First-principles data

| Formula | Symmetry | Functional | Remark | Mixing enthalpy with respect to Fm-3m ErAu2Sn and Fm-3m ErRu2Sn [meV/atom] |
|---|---|---|---|---|
| tetragonal ErRuAuSn intermetallic | I-4m2, #119 | r²SCAN | doubtful: the cell and its end members may not have kept one structure | 192.9 |